Task: estimate the r²SCAN with HSE06 band edges result for a H interstitial defect (H_{i}) in K6Si2O7 (P2_1/c) (growth conditions giving the lowest defect formation energy).
Answer: energy of formation for net charge +1 with the electron chemical potential at the VBM -1.31 eV, energy of formation for net charge 0 with the electron chemical potential at the VBM 2.88 eV and energy of formation for net charge -1 with the electron chemical potential at the VBM 5.46 eV

Task: estimate the HSE06 result for the (110) surface of AlCl3 (C2/m) (ending in Cl over Cl and Al, from the bulk band edges).
Answer: ionization potential (IP) 9.63 eV

Task: estimate the r²SCAN with HSE06 band edges result for Cl on S's site in AgCu2PS4 (I-42m).
Answer: number of unpaired electrons in the +1 charge state 0.00, number of unpaired electrons in the 0 charge state 1 and number of unpaired electrons in the -1 charge state 0.00

Q: What does HSE06 give for a random alloy of MgTe0.979O0.021 (P63mc)?
A: The theoretical energy gap is 2.73 eV.

Task: estimate the r²SCAN+rVV10 result for a (110)-oriented ordered SnTe0.75Se0.25 surface (Cmmm) (terminated by half a layer of TeSe, with 2 Sn beneath).
Answer: Δz of surface Se (positive away from the slab center) -0.20 Å and Δz of surface Te (positive away from the slab center) 0.09 Å

Task: estimate the r2SCAN result for a statistically disordered mixed crystal of CaRh0.75Ru0.25O3 (Pnma).
Answer: average magnitude of the local Rh spin moment (atomic spheres) 0.40 Bohr magnetons, average magnitude of the local Ru spin moment (atomic spheres) 1.42 Bohr magnetons and average magnitude of the local O spin moment (atomic spheres) 0.13 Bohr magnetons

Task: estimate the HSE06 result for a Dy vacancy defect (Vac_{Dy}) in DyPS4 (I4_1/acd) (Wyckoff position 8a (0, 0.25, 0.38)) (remark: 4f levels left out).
Answer: (+/2+) defect level above the top of the valence band 0.07 eV, (+/2+) defect level below the bottom of the conduction band 3.14 eV, (−/+) defect level above the top of the valence band 1.19 eV, (−/+) defect level below the bottom of the conduction band 2.02 eV, (3−/−) defect level above the top of the valence band 1.56 eV and (3−/−) defect level below the bottom of the conduction band 1.64 eV

Task: estimate the r²SCAN with HSE06 band edges result for an Al vacancy defect (Vac_{Al}) in Ca3AlP3 (Pnma) (growth conditions giving the lowest defect formation energy) (remark: further charges may be stable).
Answer: ΔHf (EF = E_VBM + Eg/2) 2.27 eV